1. a-InGaZnO4 obtained at a quenching rate of 270 K ps⁻¹, Ga atom (bonded to 5 O; to 4 O without the defect; 2.44 Å from the defect) at an O vacancy holding two H (charge +2; as one H on metal and a hydroxyl; the missing O was bonded to 2 In and 2 Zn; nearest metals Zn at 1.7 Å, Zn at 1.9 Å, In at 2.9 Å, In at 3.4 Å and Ga at 3.5 Å): LAK on r2SCAN geometries (remark: such values missed their lab check; a learned potential made the glass; includes a lasting rearrangement of the glass) C_Q(⁷¹Ga) 14.1 MHz